With r2SCAN+rVV10, we obtain for TiBa2PoO6 in Fm-3m, #225 a ΔH_f of -2.74 eV/atom. With r2SCAN, for the best-conducting or the mean polarisation, we obtain for PdMgLiSi in F-43m, #216 an E_pl of the lowest plasmon mode (best-conducting or average polarization) of 2.11 eV.